{"formula": "bare Mo(110)", "case": "Mo atom (bonded to 10 C, and to 3 Mo of the surface) of intact adsorbed Mo(C6H6)2, coverage 0.89 per nm²", "xc": "r2SCAN on r2SCAN+rVV10 geometries", "remark": "partly dissociated, with a bond stretched by over 18%; at best metastable, as a reacted form is lower", "Mo Bader charge (ground state) [e]": 0.90, "Bader charge on Mo in the core-hole state, including the charge of the hole [e]": 0.54, "change in adsorbate Bader electron population from the ground state to the core-hole state (overestimates electron transfer)": 1.03}